Calculated properties

Q: What does transition-state theory on ωB97M-V//r2SCAN+rVV10 give for the reaction O-Hf(C5H5)2Cl* + H2O → O-Hf(C5H5)2(OH)* + HCl (co-reactant's ligand exchange; following O-H* + HfCp2Cl2 → O-Hf(C5H5)2Cl* + HCl; the grafted Hf is bonded to one O of the surface) on α-cristobalite SiO2(101) with 4.9 single silanols per nm² (1.63 nm² cell) (remark: r2SCAN+rVV10 missed its lab check on barriers; a higher saddle may lie on the way; the products lie above the transition state)?
A: The log10(k/s⁻¹) from the adsorbed state at 300 °C is 2.8 and the log10(k/s⁻¹) from the adsorbed state at 400 °C is 4.2.

Task: estimate the transition-state theory on ωB97M-V//r2SCAN+rVV10 result for the etch step (*Ge)Ge(OH)3 + H2O(g) + H2O(g) → *GeH + Ge(OH)4(g) + H2O(g) (H2O breaking the last Ge-Ge back bond, with a second H2O as the proton's relay; once the site has reacted with 2 H2O) on H-terminated Si₀.₅Ge₀.₅(100)-(2×1) surface with one H per dimer atom (A = 1.22 nm² per surface cell) (remark: r2SCAN+rVV10 missed its lab check on barriers; a higher saddle may lie on the way; a lower path may exist; one random arrangement of the alloy).
Answer: log10(k/s⁻¹) from the adsorbed state at 25 °C -21.1, log10(k/s⁻¹) from the adsorbed state at 250 °C -7.1 and log10(k/s⁻¹) from the adsorbed state at 600 °C 0.3

Task: estimate the transition-state theory on HSE06-D3(BJ)//r2SCAN+rVV10 result for the reaction H2O(g) → OH* + H* (dissociative adsorption) at two bonded surface atoms (bare Si and bare Si) on otherwise H-covered Si(110) (1.25 nm² cell) (remark: r2SCAN+rVV10 missed its lab check on barriers).
Answer: log10(k/s⁻¹) from the adsorbed state at 800 °C 10.6 and log10(k/s⁻¹) from the adsorbed state at 1000 °C 10.9